First-principles data

formula, space group, system, method, atomic volume [Å^3/atom]
Ag2CuGa2 intermetallic, "C2/m, No. 12", -, PBEsol, 15.3
lanthanum palladium aluminum silicide (La2Pd4Al3Si), "P-4m2, No. 115", under biaxial strain of +0.8% in the (100) plane, HSE06, 19.5